## orthorhombic Al6NiTi3 in Amm2
DFT (r2SCAN) results
avg. distance from Ni to its 12 NNs: 2.713 angstrom

## Co4Ni5Pt in Amm2
DFT (r2SCAN) results
avg. distance from Ni to its 12 NNs: 2.510 angstrom

## monoclinic Ni8PtFeMn2 in Cm
DFT (r2SCAN) results
avg. distance from Ni to its 12 NNs: 2.536 angstrom

## W8Ru6CoNi in Cmmm
DFT (r2SCAN) results
avg. distance from Ni to its 12 NNs: 2.718 angstrom

## Rh2CoNi5Ag4 in P1
DFT (PBEsol) results
avg. distance from Ni to its 12 NNs: 2.612 angstrom

## orthorhombic Pd3NiPt4Mg in Fmm2
DFT (PBEsol) results
avg. distance from Ni to its 12 NNs: 2.702 angstrom

## Mn6Fe3CoNi2 in Cm
DFT (PBEsol) results
avg. distance from Ni to its 12 NNs: 2.435 angstrom
avg. distance from Co to its 12 NNs: 2.424 angstrom

## orthorhombic RhNi3Ta2 in Amm2
DFT (PBEsol) results
avg. distance from Ni to its 12 NNs: 2.712 angstrom

## orthorhombic Pt4Ni2Fe3 in Imm2
DFT (PBEsol) results
avg. distance from Ni to its 12 NNs: 2.614 angstrom

## orthorhombic Al2NiCo5Nb4 in Amm2
DFT (r2SCAN) results
avg. distance from Ni to its 12 NNs: 2.618 angstrom